We ran WC on K2O (P42/mnm) and found that its m_e* is 0.38 mₑ.